Calculated properties

Crystal  Space group  Theory  Volume [Å³/atom]
O14 V2 W3  R-3m  r2SCAN+D4  13.9
Ca1 O8 Pb1 V2  C2/m  r2SCAN+U  14.8